DFT results

compound; case; functional; remark; result
m-ZrO2 (110) slab in vacuum (P21/c, 8 cation layers); under -3% biaxial strain, clean surfaces; r2SCAN+rVV10; not checked against measurements; "surface formation energy (mean of both faces, relative to the equally strained crystal) 1.90 J/m²; total energy referenced to the zero-strain bulk monoclinic phase (space group P21/c) 601.5 meV per cation; excess energy of the equally strained parent bulk over the zero-strain bulk monoclinic polymorph (P21/c) 64.3 meV per cation; absolute vacuum-level difference between the two surfaces 0.00 eV"
free-standing (101) slab of nonpolar orthorhombic (Pbcn) Hf0.5Zr0.5O2 with 7 cation layers; 4.9 x 5.7 x 5.2 Å reference cell for hkl, interleaved Hf and Zr planes, uncovered surfaces; r2SCAN+rVV10; not checked against measurements; "surface formation energy (mean of both faces) 1.81 J/m²; energy with respect to the bulk monoclinic (P21/c) phase 792.3 meV per cation; ΔE_bulk of the parent phase relative to the m-phase (P21/c) 131.9 meV per cation; absolute vacuum-level difference between the two surfaces 0.00 eV"
m-HfO2 (-101) slab in vacuum (P21/c, 8 cation layers); under -1.5% biaxial strain, clean surfaces; r2SCAN+rVV10; not checked against measurements; "surface formation energy (mean of both faces, relative to the equally strained crystal) 1.85 J/m²; total energy referenced to the zero-strain bulk monoclinic phase (space group P21/c) 505.8 meV per cation; excess energy of the equally strained parent bulk over the zero-strain bulk monoclinic polymorph (P21/c) 18.8 meV per cation; absolute vacuum-level difference between the two surfaces 0.00 eV"